Computed values

crystal; system; theory; remark; shortest bond from adsorbate Rh to surface Rh [Å]; longest Rh-C bond length within the adsorbate [Å]; longest C-H bond length within the adsorbate [Å]; longest C-C bond length within the adsorbate [Å]
Rh(CH2CHCH2) on Rh(111) with 11.9 preadsorbed O atoms per nm²; 1.01 nm² cell; rev-vdW-DF2; the layer rearranges into a higher form than its reference, and a lower one may exist; 2.49; 2.18; 1.10; 1.43